DFT results

| crystal | space group | case | functional | remark | result |
|---|---|---|---|---|---|
| α-cristobalite SiO$_{2}$(101) slab bearing 4.9 single silanols (≡Si-OH) per square nanometer of surface | - | band of the O-H stretch of weakly hydrogen-bonded OH bonded to Hf and Si (mixed with the O-H stretch of hydrogen-bonded OH bonded to Si; one mode per cell) at the reacting site after the step O-HfCl3* + Me2NNH2 → O-HfCl2(NHNMe2)* + HCl (earlier: HfCl4 binds at O-H and loses Cl as HCl), 1.6 nm² cell | DFT-PBEsol | the product may have lower forms | average length of the bonds undergoing the stretching vibration 0.981 Å |
| IrO2 | P42/mnm | (100) surface, rutile-type structure, 18.0 Å slab, relaxed in the 1×1 cell, cut between atomic planes 0.53 Å apart, with O outermost on both sides | DFT (r2SCAN) | r2SCAN probably overstates the clean faces' magnetism | WF 6.0 eV |
| diniobium nitride (Nb$_{2}$N) | P$\bar{3}$1m, trigonal | La in solid solution, rich limits set by the pure elements or spontaneous vacancies, ignoring other compounds | DFT (r2SCAN) | this method missed its lab check | activation energy for Nb-vacancy-mediated diffusion at equilibrium under Nb-rich conditions, referenced to the most stable site 5.69 eV; Q (V_Nb mechanism, equilibrium, N-rich, from the most stable site) 4.11 eV |
| cyclo[C(CHCH$_{3}$)CHCHCHCH] adsorbate on Ni/Si-terminated NiSi(010), Miller indices for b < a < c | - | - | r2SCAN+rVV10//rev-vdW-DF2 | the same calculation in rev-vdW-DF2 missed its lab check | E$_{ads}$ (negative if bound) -3.67 eV; reaction energy of formation from gaseous CH$_{4}$ and gaseous H$_{2}$ 5.67 eV |
| monoclinic hafnium oxide | P2$_{1}$/c, monoclinic | defect pair of a strontium dopant on a hafnium site and a carbon dopant on an oxygen site, charge -2, on the O site with 3 Hf at 2.04 to 2.14 Å, atom: C with 1 O at 1.61 Å, 3 Hf at 2.08 to 2.39 Å and 1 Sr at 2.63 Å, part of the defect | PBEsol ΔSCF on r2SCAN geometries | such values missed their lab check | C 1s core-level binding energy shift relative to interstitial C in charge state +4 -9.48 eV |
| clean GaAs(110) surface | - | reaction Bi(CH3)3(g) → Bi(CH3)2* + CH3* (dissociative adsorption; Bi(CH3)2 goes to the As atom and CH3 to the Ga atom) at two bonded surface atoms (bare Ga and bare As), 1.35 nm² cell | r2SCAN+rVV10 | - | transition-state interatomic distance of the Bi–As bond made in the reaction 3.21 Å; transition-state interatomic distance of the C–Ga bond made in the reaction 2.08 Å; TS bond length of the Bi–C bond that is cleaved 2.88 Å; lower bound on the imaginary frequency of the transition state 95 1/cm |
| aqueous-phase oxidation of the germanium–silicon bond in GeH$_{3}$-SiH$_{3}$ (a model cluster for SiGe) using H$_{2}$O$_{2}$ as the oxidant along with HF | - | 3 further explicit waters, etchant at 1 mol/L, its parts already together, multistep oxidation | r2SCAN-D4/SMD//B3LYP-D4 | this method missed its lab check; the change with temperature is unreliable; ωB97M-V's barriers for Ge and SiGe are far above those from measured etch rates | decadic logarithm of the Eyring–Polanyi rate per bond in s⁻¹ at 80 °C with the pre-formed etchant complex at 1 mol dm⁻³ -2.5 |
| clean Cu$_{2}$O(111) | - | surface Cu atom (bonded to O, and to O of the adsorbate; 0.6 Å below the adsorbate-free surface's top heavy atom) beside intact adsorbed MeOH, coverage 0.81 per nm² | r2SCAN ΔSCF on r2SCAN+rVV10 geometries | its lab check passed, but had no case like this; another termination may be more stable; the surface is metastable, as it has a lower form; includes a rearrangement of the slab; its calibration, in a metal, may not carry over; less sure for a transition metal in a compound | Cu 2p3/2 binding energy (referenced to the vacuum level of the adsorbate-free surface, calibrated to one measured line) 937.69 eV |